Simulation summary

DFT (PBEsol) gives Li interstitial migration in zinc oxide ZnO (path: the lowest for long-range travel along one line, charge +1) (remark: a rival form or path lies close; not checked against measurements) a lowest principal value of the saddle's elastic dipole less the ground state's orientation average (positive if it expands the crystal) of -0.8 eV, a middle principal value of the saddle's elastic dipole less the ground state's orientation average (positive if it expands the crystal) of 2.0 eV and a highest principal value of the saddle's elastic dipole less the ground state's orientation average (positive if it expands the crystal) of 2.0 eV.
r2SCAN meta-GGA gives P interstitial migration in wurtzite BeO in P6_3mc, #186 (path: the lowest for long-range travel, charge -1) (remark: a rival form or path lies close; not checked against measurements) a lowest principal value of the saddle's elastic dipole less the ground state's orientation average (positive if it expands the crystal) of -10.6 eV, a middle principal value of the saddle's elastic dipole less the ground state's orientation average (positive if it expands the crystal) of 1.5 eV and a highest principal value of the saddle's elastic dipole less the ground state's orientation average (positive if it expands the crystal) of 12.8 eV.
HSE06 hybrid DFT gives Mg interstitial migration in indium phosphide InP (path: the lowest for long-range travel, charge +2) (remark: the same calculation in r2SCAN missed its lab check) a lowest principal value of the saddle's elastic dipole less the ground state's orientation average (positive if it expands the crystal) of -1.4 eV, a middle principal value of the saddle's elastic dipole less the ground state's orientation average (positive if it expands the crystal) of 1.9 eV and a highest principal value of the saddle's elastic dipole less the ground state's orientation average (positive if it expands the crystal) of 1.9 eV.
RPBE gives H interstitial migration in α-Ti in P6_3/mmc, #194 (path: the lowest for long-range travel) (remark: a rival form or path lies close; the same calculation in PBEsol missed its lab check) a lowest principal value of the saddle's elastic dipole less the ground state's orientation average (positive if it expands the crystal) of 0.3 eV, a middle principal value of the saddle's elastic dipole less the ground state's orientation average (positive if it expands the crystal) of 1.7 eV and a highest principal value of the saddle's elastic dipole less the ground state's orientation average (positive if it expands the crystal) of 2.4 eV.
r2SCAN meta-GGA gives Ta-vacancy-assisted migration of Ta-site Al in α-Ta (path: the lowest for long-range travel) (remark: a rival form or path lies close; the same calculation in PBEsol missed its lab check) a lowest principal value of the saddle's elastic dipole less the ground state's orientation average (positive if it expands the crystal) of -2.9 eV, a middle principal value of the saddle's elastic dipole less the ground state's orientation average (positive if it expands the crystal) of 1.9 eV and a highest principal value of the saddle's elastic dipole less the ground state's orientation average (positive if it expands the crystal) of 2.2 eV.
HSE06 hybrid DFT predicts that Cr migration by the interstitial mechanism in diamond cubic Si in Fd-3m (path: the lowest for long-range travel, charge +1) (remark: the same calculation in r2SCAN missed its lab check) has a lowest principal value of the saddle's elastic dipole less the ground state's orientation average (positive if it expands the crystal) of -0.1 eV, a middle principal value of the saddle's elastic dipole less the ground state's orientation average (positive if it expands the crystal) of 5.0 eV and a highest principal value of the saddle's elastic dipole less the ground state's orientation average (positive if it expands the crystal) of 5.0 eV.
r2SCAN meta-GGA gives Re migration by the vacancy mechanism in Rh in Fm-3m (path: the lowest for long-range travel, on Rh's site, paired with a vacancy of Rh) (remark: a rival form or path lies close; the same calculation in PBEsol missed its lab check) a lowest principal value of the saddle's elastic dipole less the ground state's orientation average (positive if it expands the crystal) of -1.0 eV, a middle principal value of the saddle's elastic dipole less the ground state's orientation average (positive if it expands the crystal) of 3.8 eV and a highest principal value of the saddle's elastic dipole less the ground state's orientation average (positive if it expands the crystal) of 13.7 eV.
DFT (PBEsol) predicts that Al interstitial migration in monoclinic HfO2 in P2_1/c, #14 (path: the lowest for long-range travel within one plane, charge +3) (remark: not checked against measurements) has a lowest principal value of the saddle's elastic dipole less the ground state's orientation average (positive if it expands the crystal) of -12.0 eV, a middle principal value of the saddle's elastic dipole less the ground state's orientation average (positive if it expands the crystal) of 10.8 eV and a highest principal value of the saddle's elastic dipole less the ground state's orientation average (positive if it expands the crystal) of 17.6 eV.
RPBE predicts that Ge migration by the vacancy mechanism in fcc Ir in Fm-3m (path: the lowest for long-range travel, on Ir's site, paired with a vacancy of Ir) (remark: the same calculation in PBEsol missed its lab check) has a lowest principal value of the saddle's elastic dipole less the ground state's orientation average (positive if it expands the crystal) of 0.6 eV, a middle principal value of the saddle's elastic dipole less the ground state's orientation average (positive if it expands the crystal) of 2.8 eV and a highest principal value of the saddle's elastic dipole less the ground state's orientation average (positive if it expands the crystal) of 14.2 eV.
RPBE predicts that B interstitial migration in Au (path: the lowest for long-range travel) (remark: the same calculation in PBEsol missed its lab check) has a lowest principal value of the saddle's elastic dipole less the ground state's orientation average (positive if it expands the crystal) of -2.0 eV, a middle principal value of the saddle's elastic dipole less the ground state's orientation average (positive if it expands the crystal) of 4.9 eV and a highest principal value of the saddle's elastic dipole less the ground state's orientation average (positive if it expands the crystal) of 4.9 eV.
DFT (PBEsol) predicts that Ar interstitial migration in zinc blende Si0.5Ge0.5 in F-43m, #216 (an ordered alloy, path: the lowest for long-range travel, charge 0) (remark: not checked against measurements) has a lowest principal value of the saddle's elastic dipole less the ground state's orientation average (positive if it expands the crystal) of -12.5 eV, a middle principal value of the saddle's elastic dipole less the ground state's orientation average (positive if it expands the crystal) of 7.3 eV and a highest principal value of the saddle's elastic dipole less the ground state's orientation average (positive if it expands the crystal) of 7.3 eV.
r2SCAN meta-GGA predicts that P interstitial migration in 3C-SiC (path: the lowest for long-range travel, charge +1) (remark: a change of spin could lower the barrier; a rival form or path lies close; not checked against measurements) has a lowest principal value of the saddle's elastic dipole less the ground state's orientation average (positive if it expands the crystal) of -19.7 eV, a middle principal value of the saddle's elastic dipole less the ground state's orientation average (positive if it expands the crystal) of -14.3 eV and a highest principal value of the saddle's elastic dipole less the ground state's orientation average (positive if it expands the crystal) of 8.0 eV.